Simulation summary

With r2SCAN meta-GGA, we obtain for the (001) surface of SnF3 (space group Fm-3m) (4.3 Å film) a specific surface energy of 0.3 J/m^2.
Calculations on the CsNa2TaS4 (1 0 0) surface (space group I-42m, no. 121) (film thickness 14.4 Å) with DFT-LDA yield an E_vac − E_CBM of 3.8 eV.